Computed values

DFT (LDA) predicts that C2Hf2SSeZr2 (P3m1) (P3m1 order with 5% unlike pairs) (remark: doubtful: it includes the strain energy of another functional's geometry) has a relative energy taking the P-6m2 atomic ordering with 32% unlike-species pairs as zero of 3.286 meV atom⁻¹.
HSE12 gives Cs3H4KPd2 (Amm2) a calculated bandgap energy of 1.93 eV.
rMS-RPBEl gives SeTeZr (P-3m1) (remark: doubtful: it includes the strain energy of another functional's geometry) an E_form of -1.11 eV per atom.
r2SCANh predicts that Hg4MgTe6Zn (Cm) has a calculated lowest direct bandgap of 0.808 eV.